Simulation summary

gas-phase dissociative attachment (e + ZrCl$_3$(NCO) → NCO + ZrCl$_3$⁻) by r2SCAN-D4//ωB97X-D3(BJ) (remark: not checked against measurements; a ground state's spin is unsure) -> thermodynamic energy threshold E$_{thr}$ at 0 K 3.68 eV